Formula & Space group & Method & Bulk modulus [GPa] \\
\hline
InGaNAs & P3m1 & PET-OMat-S (machine-learned potential) & 79 \\
GeSb2SeTe3 & #160 & DFT-LDA & 43 \\
SnGeSi14 & Cm & PET-OMat-S (machine-learned potential) & 80 \\
Ge2SnN4 & #160 & PET-OMat-S (machine-learned potential) & 186 \\